PtAuSrSi2 (I-4m2, tetragonal), on the lattice of SrAuCuSi2 | DFT-HSE06 | density of states within about 0.2 eV of the Fermi level 0.376 states/eV per atom
Sn3AsO4F3 (R3, rhombohedral) | SevenNet-l3i5 (machine-learned potential) | elastic constant C44 3.49 GPa | Poisson's ratio (Hill average) 0.279 | longitudinal speed of sound in a polycrystal 1.763 km/s | transverse speed of sound in a polycrystal 0.977 km/s | elastic Debye temperature 119.0 K